{"compound": "alpha-cristobalite SiO2 (101) surface carrying 4.9 × 10¹⁴ single silanols/cm²", "system": "band of the torsion of OH bonded to Hf (one mode per cell) at the reacting site after the step O-Hf(OMe)3* + H2O → O-Hf(OH)(OMe)2* + MeOH (earlier: Hf(OMe)4 monomer binds at O-H and loses OMe as MeOH), cell area 1.6 nm²", "method": "r2SCAN+rVV10", "remark": "not checked against measurements; the product may have lower forms; less sure, as it couples to atoms that were held", "integrated IR absorption intensity per cell, polarised along the surface normal [km/mol]": 32}